Calculated properties

compound, system, functional, remark, result
am-Ga2O3, "Ga atom (bonded to 4 O; to 5 O without the defect; 2.23 Å from the defect) at an O vacancy holding one H (charge +1; as H on metal; the missing O was bonded to 4 Ga; nearest metals Ga at 1.8 Å, Ga at 2.1 Å, Ga at 2.2 Å, Ga at 2.3 Å and Ga at 3.4 Å)", HSE06 on r2SCAN geometries, such values missed their lab check; a learned potential made the glass, ⁷¹Ga quadrupole coupling constant (C_Q) -17.6 MHz
amorphous In-Ga mixed oxide with a molar In-to-Ga ratio of 1:5, "Ga atom (bonded to 4 O; 3.75 Å from the defect) at an O vacancy holding one H (charge -1; as H on metal; the missing O was bonded to 3 Ga; nearest metals Ga at 1.6 Å, In at 1.8 Å, Ga at 2.1 Å, Ga at 3.1 Å and Ga at 3.4 Å)", LAK on r2SCAN geometries, "such values missed their lab check; a learned potential made the glass; metals trap two of the electrons, and in HSE06 such forms are almost never as stable as charge +1; the sign means little, as η is near 1", ⁷¹Ga quadrupole coupling constant (C_Q) 17.6 MHz
low-density amorphous InGaZnO4 (5.24 g/cm³), "Ga atom (bonded to 4 O; 3.80 Å from the defect) at interstitial H (charge -1; as H on metal; nearest metals Zn at 1.7 Å, Zn at 1.8 Å, In at 3.1 Å, In at 3.4 Å and Zn at 3.7 Å)", HSE06 on r2SCAN geometries, such values missed their lab check; a learned potential made the glass; the structure isn't a minimum in HSE06; usually not the lowest form at this charge; includes a lasting rearrangement of the glass, ⁷¹Ga quadrupole coupling constant (C_Q) -13.4 MHz
amorphous Ga-Zn mixed oxide with a molar Ga-to-Zn ratio of 5:1, "Ga atom (bonded to 5 O; 2.77 Å from the defect) at interstitial H (charge -1; as H on metal; nearest metals Ga at 1.6 Å, Ga at 2.5 Å, Ga at 2.8 Å, Ga at 3.0 Å and Ga at 3.3 Å)", LAK on r2SCAN geometries, "such values missed their lab check; a learned potential made the glass; usually not the lowest form at this charge; the sign means little, as η is near 1", ⁷¹Ga quadrupole coupling constant (C_Q) -13.9 MHz
"amorphous mixed oxide of indium, gallium and zinc in the atomic proportions 2:1:1", "Ga atom (with a share of the trapped electrons; neighbours O at 1.86, 1.91 and 1.97 Å; nearest metal Ga at 2.63 Å; 1.52 Å from the defect) at an O vacancy (charge 0; the missing O was bonded to 2 Ga and 1 Zn; nearest metals Ga at 1.4 Å, Ga at 1.5 Å, Zn at 2.1 Å, Ga at 2.8 Å and Ga at 3.7 Å)", LAK on r2SCAN geometries, "such values missed their lab check; a learned potential made the glass; the sign means little, as η is near 1", ⁷¹Ga quadrupole coupling constant (C_Q) 18.9 MHz; quadrupole asymmetry parameter η 0.99
amorphous In-Ga-Zn oxide (In:Ga:Zn = 1:4:1), "Ga atom (bonded to 4 O; 2.57 Å from the defect) at interstitial H (charge +1; as a hydroxyl; nearest metals In at 2.4 Å, Ga at 2.5 Å, Ga at 2.6 Å, Ga at 2.8 Å and Ga at 3.0 Å)", r2SCAN, "such values missed their lab check; a learned potential made the glass; the sign means little, as η is near 1", ⁷¹Ga quadrupole coupling constant (C_Q) 16.6 MHz; quadrupole asymmetry parameter η 0.95
"amorphous mixed oxide of indium, gallium and zinc in the atomic proportions 1:3:2", "Ga atom (bonded to 4 O at 1.83 to 1.89 Å), quenched structure 2, no defects", r2SCAN with semicore states, such values missed their lab check; a learned potential made the glass, ⁷¹Ga quadrupole coupling constant (C_Q) 16.7 MHz
amorphous In-Ga-Zn oxide (In:Ga:Zn = 3:1:1), "Ga atom (bonded to 4 O at 1.86 to 1.91 Å), defect-free, quenched sample 1", LAK on r2SCAN geometries, "such values missed their lab check; a learned potential made the glass; the sign means little, as η is near 1", ⁷¹Ga quadrupole coupling constant (C_Q) -8.8 MHz
amorphous In-Ga mixed oxide with a molar In-to-Ga ratio of 3:1, "Ga atom (bonded to 5 O; 3.43 Å from the defect) at interstitial H (charge +1; as a hydroxyl; nearest metals In at 2.7 Å, In at 2.8 Å, In at 2.8 Å, In at 3.0 Å and In at 3.0 Å)", LAK on r2SCAN geometries, "such values missed their lab check; a learned potential made the glass; includes a lasting rearrangement of the glass; the sign means little, as η is near 1", ⁷¹Ga quadrupole coupling constant (C_Q) -16.0 MHz
amorphous In-Ga mixed oxide with a molar In-to-Ga ratio of 2:1, "Ga atom (bonded to 4 O; 2.37 Å from the defect) at interstitial H (charge -1; as a hydroxyl; nearest metals Ga at 2.4 Å, In at 2.4 Å, Ga at 2.4 Å, In at 2.7 Å and Ga at 2.7 Å)", r2SCAN, "such values missed their lab check; a learned potential made the glass; the structure isn't a minimum in HSE06; metals trap two of the electrons, and in HSE06 such forms are almost never as stable as charge +1", ⁷¹Ga quadrupole coupling constant (C_Q) 23.2 MHz; quadrupole asymmetry parameter η 0.47
"amorphous mixed oxide of indium, gallium and zinc in the atomic proportions 2:2:1", "Ga atom (bonded to 4 O; 4.00 Å from the defect) at interstitial H (charge +1; as a hydroxyl; nearest metals Ga at 2.3 Å, Ga at 2.5 Å, Zn at 2.6 Å, In at 2.7 Å and Zn at 3.2 Å)", HSE06 on r2SCAN geometries, such values missed their lab check; a learned potential made the glass, ⁷¹Ga quadrupole coupling constant (C_Q) -11.4 MHz
"amorphous mixed oxide of indium, gallium and zinc in the atomic proportions 3:1:2", "Ga atom (bonded to 4 O at 1.81 to 1.85 Å), quenched structure 4, no defects", LAK on r2SCAN geometries, such values missed their lab check; a learned potential made the glass, ⁷¹Ga quadrupole coupling constant (C_Q) 9.6 MHz
amorphous In-Ga-Zn oxide (In:Ga:Zn = 2:1:2), "Ga atom (bonded to 4 O; to 5 O without the defect; 2.93 Å from the defect) at interstitial H (charge +1; as a hydroxyl; nearest metals In at 2.5 Å, Ga at 2.7 Å, In at 2.7 Å, In at 2.9 Å and Ga at 2.9 Å)", HSE06 on r2SCAN geometries, such values missed their lab check; a learned potential made the glass, ⁷¹Ga quadrupole coupling constant (C_Q) -24.0 MHz
"amorphous mixed oxide of indium, gallium and zinc in the atomic proportions 1:2:1", "Ga atom (bonded to 5 O and 1 H; to 5 O without the defect; 1.96 Å from the defect) at an O vacancy holding two H (charge 0; as two H on metals; the missing O was bonded to 1 Ga and 3 Zn; nearest metals Zn at 1.7 Å, Zn at 1.9 Å, Zn at 1.9 Å, Ga at 2.4 Å and In at 3.5 Å)", HSE06 on r2SCAN geometries, such values missed their lab check; a learned potential made the glass; includes a lasting rearrangement of the glass, ⁷¹Ga quadrupole coupling constant (C_Q) 23.8 MHz
amorphous Ga-Zn mixed oxide with a molar Ga-to-Zn ratio of 1:5, "Ga atom (bonded to 4 O; 3.69 Å from the defect) at an O vacancy holding two H (charge 0; as two H on metals; the missing O was bonded to 2 Ga and 1 Zn; nearest metals Ga at 1.7 Å, Zn at 1.9 Å, Ga at 2.9 Å, Zn at 3.4 Å and Zn at 3.6 Å)", LAK on r2SCAN geometries, such values missed their lab check; a learned potential made the glass; includes a lasting rearrangement of the glass, ⁷¹Ga quadrupole coupling constant (C_Q) 20.6 MHz
amorphous In-Ga-Zn oxide (In:Ga:Zn = 1:1:2), "Ga atom (with a share of the trapped electrons; neighbours O at 1.85, 1.90 and 1.93 Å; nearest metal Ga at 2.47 Å; 1.4 Å from the defect) at an O vacancy (charge 0; the missing O was bonded to 2 Ga and 1 Zn; nearest metals Ga at 1.4 Å, Ga at 1.4 Å, Zn at 2.1 Å, In at 3.1 Å and Zn at 3.2 Å)", LAK on r2SCAN geometries, such values missed their lab check; a learned potential made the glass, ⁷¹Ga quadrupole coupling constant (C_Q) -20.4 MHz; quadrupole asymmetry parameter η 0.29